{"formula": "Ba4Mg4SiGe3", "sg": "Pm", "xc": "HSE06", "remark": "doubtful: it includes the strain energy of another functional's geometry", "energy of mixing from BaMgSi and BaMgGe in the Pnma structure [meV/atom]": -0.033}